Calculated properties

Within DFT-r2SCAN, a (110) film of cesium sodium scandium hydride (Cs2NaScH6) (roughly 9 angstroms thick) is found to have an EA of 2.12 eV.
A sheet of ordered SnS0.5Se1.5 in #10 (1L nanosheet) was studied in vdW-DF-C09 (remark: doubtful), where its EA equals 5.43 eV.
Within PBEsol+D3(BJ)-ATM, a (100) film of cadmium mercury telluride (Cd2HgTe3) (t_film ≈ 14 Å, surface ∥ parent {11-20}_hex, Se replacing the outermost Te) is found to have an EA of 4.51 eV.
Within TASK, the (110) surface of NaCaP in F-43m (4.7 Å film) is found to have an EA of 0.67 eV.
Within DFT-PBEsol, a sheet of OTeZr in #129 (1L nanosheet) is found to have an EA of 4.40 eV.
Within DFT-HSE06, the (010) surface of In2PSb in Cm (8.8 Å film) is found to have an EA of 3.63 eV.
the trirutile-type NiO6Ta2 (001) surface (13.5-Å-thick slab) was studied in HSEsol, where its EA equals 4.46 eV.
The (001) surface of TiTaO4 in P2/c (10.0 Å film) was studied in PBEsol+U, where its EA equals 3.73 eV.